At the r2SCAN level, a Si dangling bond (backed by three C) near the interface of nitrided SiO2 on the polar faces of 4H-SiC (0.7 Å into the 4H-SiC from interface 1, the Si face, (0001), of 4H-SiC against nitrided SiO2, total charge 0, reaction: Si• + H2O → Si-OH + H) (remark: one path at one site in one model; the bonds that change differ from those named; not checked against measurements) shows an E<sub>a</sub> (forward) of 0.81 eV, an activation energy for the reverse reaction, E<sub>a</sub>,r of 0.81 eV and an energy of reaction (final minus initial state) of 0.01 eV. At the RPBE level, an O dangling bond on a single Si near the SiO<sub>2</sub>/Si(001) interface (model 2) (3.4 Å into the amorphous SiO2 from interface 2, total charge 0, reaction: O-H + H′2 → O-H′ + HH′) (remark: one path at one site in one model; the same calculation in HSE06 missed its lab check) shows an E<sub>a</sub> (forward) of 2.44 eV, an activation energy for the reverse reaction, E<sub>a</sub>,r of 2.48 eV and an energy of reaction (final minus initial state) of -0.04 eV. At the HISS level, an O vacancy near the interface of amorphous SiO2 on amorphous InGaZnO4 (model 2) (2.1 Å into the amorphous InGaZnO4 from interface 2, total charge +2, reaction: H in the O vacancy + H on a nearby anion → the vacancy + H2) (remark: one path at one site in one model; an end point may not be fully relaxed; not checked against measurements) shows an E<sub>a</sub> (forward) of 1.13 eV, an activation energy for the reverse reaction, E<sub>a</sub>,r of 0.09 eV and an energy of reaction (final minus initial state) of 1.04 eV.